Computed values

Formula; Space group; System; Method; Remark; E_f [eV]
HfPdSi; Pnma, #62; neutral missing Hf atom, 24-atom cell, from the pure elements; DFT-r2SCAN; -; 4.03
Ga2AlP2As; P3m1; neutral P-on-As antisite (next to 1 Al and 3 Ga), 36-atom cell, from the pure elements; DFT-PBEsol; -; -0.25
TiV2Mn; Immm; neutral Ti-on-V antisite, 36-atom cell, from the pure elements; DFT (LDA); doubtful: it includes the strain energy of another functional's geometry; -0.03
Ba₂Pt₃PdZn₄; P4̄m2, #115; neutral missing Zn atom (site 3 of 3), 30-atom cell, from the pure elements; DFT-r2SCAN; -; 1.21
Ga₃Al₄P₄As₃; R3m, #160; neutral missing Ga atom (site 3 of 3), 42-atom cell, from the pure elements; MACE-MPA-0 (machine-learned potential); -; 2.79
Ga₅Al₂As₄Sb₃; P1, #1; neutral Sb on the Al site (next to 3 As and 1 Sb), 42-atom cell, from the pure elements; r2SCAN+D3(BJ); doubtful: it includes the strain energy of another functional's geometry; 2.21
KV3Sb5; P6/mmm; neutral Sb vacancy (6-fold site), 27-atom cell, from the pure elements; MACE-MPA-0 (machine-learned potential); -; 3.12
AuInSn; F4̄3m, #216; neutral In on the Au site, 24-atom cell, from the pure elements; DFT-r2SCAN; -; 1.13
In₆P₂AsSb₃; Pmm2, #25; neutral missing Sb atom (site 3 of 3), 24-atom cell, from the pure elements; DFT-HSE06; doubtful: it includes the strain energy of another functional's geometry; 2.41
Ag₃PtF₇; Cm, #8; neutral Pt interstitial, 33-atom cell, from the pure elements; BLYP; doubtful: it includes the strain energy of another functional's geometry; 1.99
LaAu₂Ge₂; I4/mmm, #139; neutral missing La atom, 25-atom cell, from the pure elements; DFT-PBEsol; -; 4.24
La₂Pd₄As₃P; P4̄m2, #115; neutral As on the Pd site (site 2 of 3), 40-atom cell, from the pure elements; r2SCAN+D3(BJ)-ATM; -; 1.81
Y₅SbBi₄; Immm, #71; neutral missing Bi atom (site 2 of 2), 30-atom cell, from the pure elements; DFT-r2SCAN; -; 3.21
MgCdZn₂O₄; Pmm2, #25; neutral missing Zn atom, 32-atom cell, from the pure elements; DFT-PBEsol; -; 5.82
Ni₉SiSb₂; P4/mmm, #123; neutral Ni on the Sb site, 48-atom cell, from the pure elements; r2SCAN-L; doubtful: it includes the strain energy of another functional's geometry; 0.22
SnGe₅Te₆; Pm, #6; neutral missing Ge atom (site 1 of 3), 24-atom cell, from the pure elements; DFT (LDA); doubtful; 0.61